Within HSE06 ΔSCF on r2SCAN geometries, the point defect P_Te in zinc-blende CdTe (F-43m, No. 216) (charge -1, atom: Te with 4 Cd at 2.83 to 2.90 Å, 4.6 Å from the defect) (remark: such values missed their lab check, which had only other elements) is found to have a Te 3d XPS chemical shift relative to the defect-free host of -0.31 eV.